freestanding (101)-oriented HfO2 thin film 8 cation layers thick, cut from the ferroelectric orthorhombic Pca2_1 phase, c as polar axis, F⁻ bound to the positive polar surface and F on O sites of the negative one, areal density 2 per 36 Å² each by r²SCAN+rVV10 (remark: not checked against measurements; it may have no barrier to the lower form; only metastable) → mean bond length of F bound to 1 cation (at the polarization's negative face) 1.92 Å, mean Bader charge of F bound to 1 cation (at the polarization's negative face) -0.71 e, average bond length d_avg of F coordinated to 2 metal atoms at the surface with negative polarization charge 2.16 Å, average Bader charge of F bonded to 2 cations at the negative polar face -0.78 e, average bond length d_avg of O coordinated to 2 metal atoms at the surface with negative polarization charge 2.00 Å, average Bader charge of O bonded to 2 cations at the negative polar face -1.30 e
freestanding (111)-oriented Hf0.5Zr0.5O2 thin film 8 cation layers thick, cut from the ferroelectric orthorhombic Pca2_1 phase, c as the polar axis, Hf and Zr alternating plane by plane, 4 O removed from each face of the 45 Å² slab cell with 2 F added for each one by r²SCAN+rVV10 (remark: not checked against measurements) → mean bond length of F bound to 1 cation (at the polarization's negative face) 1.89 Å, mean Bader charge of F bound to 1 cation (at the polarization's negative face) -0.65 e, average bond length d_avg of F coordinated to 2 metal atoms at the surface with negative polarization charge 2.18 Å, average Bader charge of F bonded to 2 cations at the negative polar face -0.74 e, average bond length d_avg of F coordinated to 3 metal atoms at the surface with negative polarization charge 2.19 Å, average Bader charge of F bonded to 3 cations at the negative polar face -0.78 e